Calculated properties

At the HSE06 level, Au on a lattice site in cubic diamond (carbon) (lowest-energy configuration for each charge state) (remark: the spin is unsure; it may have changed its form) shows a change in defect formation energy at +1% strain under uniaxial stress along [110] for charge state -1, most favorable orientation, Fermi level at the VBM of -593 meV. At the HSE06 level, Ir on a lattice site in silicon-I (lowest-energy configuration for each charge state) (remark: it may have changed its form) shows a change in defect formation energy at +1% strain under uniaxial stress along [110] for charge state 0, most favorable orientation of -53 meV.